Simulation summary

At the HSE06 on r²SCAN geometries level, a Ga atom (bonded to 4 O; 2.93 Å from the defect) at interstitial H (charge +1; as a hydroxyl; nearest metals Ga at 2.4 Å, Zn at 2.5 Å, Zn at 2.7 Å, Zn at 2.8 Å and Ga at 2.9 Å) in amorphous InGaZnO₄ (a-InGaZnO₄) (remark: such values missed their lab check; a learned potential made the glass; includes a lasting rearrangement of the glass; the sign means little, as η is near 1) shows a gallium-71 quadrupolar coupling C_Q of -11.6 MHz.
At the HSE06 on r²SCAN geometries level, a Ga atom (bonded to 4 O; 3.37 Å from the defect) at an O vacancy holding one H (charge -1; as H on metal; the missing O was bonded to 3 Ga; nearest metals Ga at 1.5 Å, Ga at 1.6 Å, Ga at 2.1 Å, Ga at 2.7 Å and Ga at 3.4 Å) in amorphous In-Ga-Zn-O (In:Ga:Zn = 1:4:1) (remark: such values missed their lab check; a learned potential made the glass; metals trap two of the electrons, and in HSE06 such forms are almost never as stable as charge +1) shows a gallium-71 quadrupolar coupling C_Q of -18.5 MHz.
According to HSE06 on r²SCAN geometries, a Ga atom (bonded to 4 O at 1.85 to 1.94 Å) in amorphous Ga-Zn-O with Ga:Zn = 1:1 (no defects, quench #1) (remark: such values missed their lab check; a learned potential made the glass) has a gallium-71 quadrupolar coupling C_Q of 21.1 MHz.
According to r²SCAN, a Ga atom (bonded to 5 O; 3.86 Å from the defect) at interstitial H (charge -1; as H on metal; nearest metals Ga at 1.5 Å, Ga at 3.0 Å, Ga at 3.1 Å, Ga at 3.1 Å and Ga at 3.2 Å) in amorphous Ga₂O₃ (a-Ga₂O₃) (remark: such values missed their lab check; a learned potential made the glass; usually not the lowest form at this charge) has a gallium-71 quadrupolar coupling C_Q of 14.7 MHz and a ηQ of 0.83.
At the r²SCAN level, a Ga atom (bonded to 4 O; 3.15 Å from the defect) at an O vacancy (charge 0; the missing O was bonded to 1 In, 1 Ga and 1 Zn; nearest metals Ga at 1.5 Å, In at 1.7 Å, Zn at 2.0 Å, Ga at 3.1 Å and Zn at 3.5 Å) in amorphous In-Ga-Zn-O (In:Ga:Zn = 2:1:1) (remark: such values missed their lab check; a learned potential made the glass) shows a gallium-71 quadrupolar coupling C_Q of -16.3 MHz and a ηQ of 0.49.
According to LAK on r²SCAN geometries, a Ga atom (bonded to 4 O; 3.19 Å from the defect) at interstitial H (charge +1; as a hydroxyl; nearest metals Ga at 2.4 Å, Ga at 2.4 Å, Ga at 2.7 Å, Ga at 2.8 Å and Ga at 3.2 Å) in amorphous In-Ga-Zn oxide (In:Ga:Zn = 1:2:1) (remark: such values missed their lab check; a learned potential made the glass; includes a lasting rearrangement of the glass) has a gallium-71 quadrupolar coupling C_Q of 12.9 MHz.
At the HSE06 on r²SCAN geometries level, a Ga atom (bonded to 5 O at 1.83 to 2.08 Å) in amorphous In-Ga-O with In:Ga = 1:1 (no defects, quench #3) (remark: such values missed their lab check; a learned potential made the glass) shows a gallium-71 quadrupolar coupling C_Q of -24.4 MHz.
According to LAK on r²SCAN geometries, a Ga atom (bonded to 4 O; 3.97 Å from the defect) at an O vacancy holding two H (charge +2; as one H on metal and a hydroxyl; the missing O was bonded to 3 Ga; nearest metals Ga at 1.8 Å, Ga at 1.9 Å, Ga at 2.2 Å, Ga at 3.4 Å and Ga at 3.7 Å) in amorphous Ga-Zn-O with Ga:Zn = 5:1 (remark: such values missed their lab check; a learned potential made the glass) has a gallium-71 quadrupolar coupling C_Q of -15.3 MHz.
According to HSE06 on r²SCAN geometries, a Ga atom (bonded to 4 O at 1.80 to 1.93 Å) in amorphous In-Ga-Zn oxide (In:Ga:Zn = 2:2:1) (defect-free, quenched sample 4) (remark: such values missed their lab check; a learned potential made the glass) has a gallium-71 quadrupolar coupling C_Q of 25.2 MHz.
At the r²SCAN level, a Ga atom (bonded to 5 O; 4.00 Å from the defect) at an O vacancy holding two H (charge +2; as one H on metal and a hydroxyl; the missing O was bonded to 1 In and 3 Zn; nearest metals Zn at 1.8 Å, In at 2.0 Å, Zn at 2.4 Å, Zn at 2.4 Å and In at 3.6 Å) in amorphous In-Ga-Zn oxide (In:Ga:Zn = 5:1:6) (remark: such values missed their lab check; a learned potential made the glass; includes a lasting rearrangement of the glass) shows a gallium-71 quadrupolar coupling C_Q of -17.1 MHz and a ηQ of 0.24.
According to r²SCAN, a Ga atom (bonded to 4 O; 3.04 Å from the defect) at an O vacancy (charge +2; the missing O was bonded to 1 In and 3 Ga; nearest metals Ga at 2.2 Å, In at 2.3 Å, Ga at 2.5 Å, Ga at 2.6 Å and Ga at 3.0 Å) in amorphous In-Ga-Zn-O (In:Ga:Zn = 1:3:2) (remark: such values missed their lab check; a learned potential made the glass) has a gallium-71 quadrupolar coupling C_Q of 12.5 MHz and a ηQ of 0.66.
According to LAK on r²SCAN geometries, a Ga atom (bonded to 4 O; 3.48 Å from the defect) at an O vacancy (charge 0; the missing O was bonded to 1 In, 1 Ga and 2 Zn; nearest metals In at 1.5 Å, Zn at 2.2 Å, Zn at 2.3 Å, Ga at 2.7 Å and Zn at 3.5 Å) in amorphous In-Ga-Zn-O (In:Ga:Zn = 1:1:2) (remark: such values missed their lab check; a learned potential made the glass) has a gallium-71 quadrupolar coupling C_Q of 24.6 MHz.
At the r²SCAN level, a Ga atom (bonded to 4 O; 3.89 Å from the defect) at interstitial H (charge -1; as a hydroxyl; nearest metals Ga at 2.4 Å, In at 2.6 Å, In at 2.7 Å, Zn at 3.3 Å and In at 3.6 Å) in amorphous In-Ga-Zn oxide (In:Ga:Zn = 3:1:2) (remark: such values missed their lab check; a learned potential made the glass; it may ionize in a larger cell; metals trap two of the electrons, and in HSE06 such forms are almost never as stable as charge +1) shows a gallium-71 quadrupolar coupling C_Q of 11.5 MHz and a ηQ of 0.29.
At the LAK on r²SCAN geometries level, a Ga atom (bonded to 4 O at 1.81 to 1.87 Å) in amorphous Ga-Zn-O with Ga:Zn = 2:1 (no defects, quench #2) (remark: such values missed their lab check; a learned potential made the glass) shows a gallium-71 quadrupolar coupling C_Q of 16.0 MHz.